Computed values

a vacuum-separated ZrO2 (001) slab containing 6 cation planes and constructed from the non-centrosymmetric orthorhombic structure (space group Pca2_1) (polar axis c, with 2 H2O taken up on each face and 1 × (H⁺ taken off on the positive face and H⁺ added on the negative face) per 27 Å² cell) was studied in r2SCAN+rVV10 (remark: not checked against measurements; rough, as the bare film leaves this phase), where its E_ads(H2O) per cell vs. the bare slab (negative = favourable) equals -6.940 eV.
Within HSE06 on r2SCAN+rVV10 geometries, a free-standing (001) film of 4 cation layers cut from polar orthorhombic (Pca21) HfO2 (polar axis c, with 2 H2O taken up on each face per 26 Å² cell) (remark: the same calculation in r2SCAN+rVV10 missed its lab check; includes the effect of the field from its faces' net charge; it may have no barrier to the lower form; rough, as the bare film leaves this phase; only metastable) is found to have a ΔE per adsorbed H2O with respect to the clean film (negative when adsorption is favored) of -1.082 eV.
Within one-shot HSE06 on r2SCAN+rVV10 orbitals and geometries, a vacuum-separated Hf0.5Zr0.5O2 (001) slab containing 6 cation planes and constructed from the non-centrosymmetric orthorhombic structure (space group Pca2_1) (polar axis c, Hf and Zr in alternate planes, with 2 × (O added as a peroxide) on each face per 26 Å² cell, faces named by its polarization as cut) (remark: not checked against measurements; the film left that phase as it relaxed, and what it became depends on the search; rough, as the bare film leaves this phase) is found to have an adsorption energy per O atom as peroxide, relative to the bare film and O2 (negative if favorable) of 0.506 eV.